{"compound": "amorphous SiO2 with 4.1 OH/nm²", "system": "band of the wag of SiH2 bonded to I and O (one mode per cell) at the reacting site after the step O-H* + SiH2I2 → O-SiH2I* + HI, 1.5 nm² per periodic cell", "method": "GGA-PBEsol", "remark": "not checked against measurements; one small patch, and a learned potential made the glass; the product may have lower forms; rough, from few k-points", "IR intensity per cell summed over both in-plane directions [km/mol]": 430}
{"compound": "AlN(10-10), with one NH2 on each top Al and one H on each top N", "system": "band of the bend of NH bonded to three Al (the higher in wavenumber of 2 such; one mode per cell) at the reacting site before the step N-H* + MoO2Cl2 → N-MoO2Cl* + HCl, 0.9 nm² cell", "method": "GGA-PBEsol", "remark": "not checked against measurements", "per-cell infrared absorption intensity for light polarized normal to the surface [km/mol]": 0.0}
{"compound": "hydroxylated m-HfO2(001) with 7.6 bridging OH/nm²", "system": "band of the O-H stretch of hydrogen-bonded OH bonded to two Hf (the higher in wavenumber of 2 such; one mode per cell) at the reacting site after the step O-H* + HfCl4 → O-HfCl3* + HCl, 1.1 nm² per periodic cell", "method": "r2SCAN+rVV10", "remark": "not checked against measurements; the product may have lower forms", "per-cell infrared absorption intensity for light polarized normal to the surface [km/mol]": 4.5}
{"compound": "Si(001)(2×1)-H", "system": "band of the Si-H stretch of SiH bonded to three Si (2 modes per cell) at the reacting site after the step H* + H* → H2(g) (with one atom from each of two neighbouring top atoms that aren't dimerised (SiH-H and SiH-H); each site atom also has an outer H), 2.4 nm² per periodic cell", "method": "r2SCAN+rVV10", "remark": "not checked against measurements; this method's intensities are noisy on Si and Ge, and weak ones by twofold or more; the product may have lower forms", "per-cell infrared absorption intensity for light polarized normal to the surface [km/mol]": 36}
{"compound": "Ge(100)-(2×1), with one OH and one H on each dimer, and every OH on the same side of the row", "system": "band of the bend of GeH bonded to three Ge (the lower in wavenumber of 2 such; one mode per cell) at the reacting site after the step O-H* + Hf(NMe2)4 → O-Hf(NMe2)3* + HNMe2, 1.3 nm² cell", "method": "rev-vdW-DF2", "remark": "not checked against measurements; the product may have lower forms", "per-cell infrared absorption intensity for light polarized normal to the surface [km/mol]": 0.0}
{"compound": "β-Si3N4(0001) (NH2: 6.0 nm⁻², NH: 6.0 nm⁻²)", "system": "band of the symmetric N-H stretch of weakly hydrogen-bonded NH2 bonded to Si (2 modes per cell) at the reacting site before the step N-H* + SiMe2(NMe2)2 → N-SiMe2(NMe2)* + HNMe2, 1.5 nm² per periodic cell", "method": "GGA-PBEsol", "remark": "not checked against measurements", "per-cell infrared absorption intensity for light polarized normal to the surface [km/mol]": 3.9}
{"compound": "OH-terminated α-Al2O3(0001) with 15.3 bridging OH nm⁻²", "system": "band of the rock of SiH3 bonded to O (mixed with the bend of OH bonded to two Al; the higher in wavenumber of 2 such; one mode per cell) at the reacting site after the step O-H* + SiH3(NSi2H6) → O-SiH3* + disilazane, 1.4 nm² per periodic cell", "method": "GGA-PBEsol", "remark": "not checked against measurements; the product may have lower forms", "per-cell infrared absorption intensity for light polarized normal to the surface [km/mol]": 0.2}